optB88-vdW predicts that monoclinic RuGe₂ in #12 has a density of states within about 0.2 eV of the Fermi energy of 0.245 states/eV per atom.